Simulation summary

ordered In0.5Ga0.5P [Amm2, no. 38] | DFT (PBEsol) | E_f: -0.28 eV/atom